| Compound | Symmetry | System | Functional | Remark | E_form [eV/atom] |
|---|---|---|---|---|---|
| monoclinic Te8TiWZr2 | C2/m, #12 | - | optB86b-vdW | doubtful: it includes the strain energy of another functional's geometry | -0.56 |
| Mg2HgS3 | Fdd2 | - | PET-OMat-S (machine-learned potential) | - | -0.98 |
| cubic GaH6KNa2 | Fm-3m, #225 | - | HSE | - | 0.05 |
| tetragonal HfIn4Pd5 | P4/mmm, #123 | - | BEEF-vdW | doubtful: it includes the strain energy of another functional's geometry | -0.51 |
| orthorhombic Cu4HfSi4Ti2 | Imm2, #44 | - | r²SCAN | - | -0.47 |
| tetragonal Mn2Mo5Ru4Ta | I4mm, #107 | - | GGA-PBEsol | - | 0.08 |
| Ag8Ga | I4/mmm | - | r²SCAN+SOC | doubtful: it includes the strain energy of another functional's geometry | 0.00 |
| tetragonal Al2MoRu3 | P4/mmm, #123 | - | MACE-MPA-0 (machine-learned potential) | - | -0.49 |
| cubic O3Sr4 | P-43m, #215 | - | MACE-MPA-0 (machine-learned potential) | - | -2.28 |
| Rb2KRhCl6 | P-3m1 | - | r²SCAN+rVV10+SOC | - | -1.77 |
| hexagonal NbTe2 (niobium(IV) telluride) | P-6m2, #187 | 2D sheet, 1 layer | PET-OMAD-S (machine-learned potential) | doubtful: it includes the strain energy of another functional's geometry | -0.42 |
| triclinic CdMg3S2Se2Te4Zn4 | P1, #1 | - | GGA-PBEsol | - | -0.72 |
| monoclinic CdHgMg4S4Se2 | Pm, #6 | - | r²SCAN | - | -1.23 |
| hexagonal Bi2Ca3Sb | P6_3/mcm, #193 | - | r²SCAN | - | -0.97 |
| Co4PtNi8 | C2/m | - | HSE | doubtful: it includes the strain energy of another functional's geometry | -0.13 |
| tetragonal AgCu2Pd3Ta2 | I4/mmm, #139 | - | MACE-MPA-0 (machine-learned potential) | - | -0.14 |
| orthorhombic AlNTi3 | Cmcm, #63 | - | SevenNet-0 (machine-learned potential) | - | -1.03 |
| monoclinic Se6Si2Sn | C2/c, #15 | - | PET-MAD-S 1.6+D3(BJ) (machine-learned potential) | - | -0.44 |
| orthorhombic Ce2GdMn6Si6 | Fmmm, #69 | - | SevenNet-0 (machine-learned potential) | - | -0.62 |
| hexagonal Al3AuLa3Si2 | P-62m, #189 | - | HSE | doubtful: it includes the strain energy of another functional's geometry | -0.70 |
| Ga4Al2N3As2P | R3 | - | WC | doubtful: it includes the strain energy of another functional's geometry | -0.40 |
| monoclinic Br4Cs2Pb | C2/m, #12 | - | r²SCAN+D3(BJ) | doubtful: it includes the strain energy of another functional's geometry | -1.81 |
| tetragonal CeScSi | I4/mmm, #139 | - | r²SCAN | doubtful: the cell isn't fully relaxed | -0.64 |
| KRbSn2S2O | C2/m | - | MACE-MPA-0 (machine-learned potential) | doubtful: it relaxed to a cell whose proportions differ from the given one's by over 8% | -1.01 |